Computed values

Compound  Symmetry  Method  Formation energy [eV/atom]
RuPN  Pmn21  PBEsol  -0.29